DFT results

Compound, System, Theory, Remark, Initial-state contribution to the F 1s core-level shift relative to F bonded to C in gas-phase C4F8 [eV]
bare β-Si3N4(0001), "F atom (bonded to C; F-C 1.33 Å; one of 6 alike) of intact adsorbed octafluorocyclobutane, coverage 0.67 per nm²", r²SCAN ΔSCF on r²SCAN+rVV10 geometries, "not checked against measurements; the surface is metastable, as it has a lower form; at best metastable, as a reacted form is lower", 0.68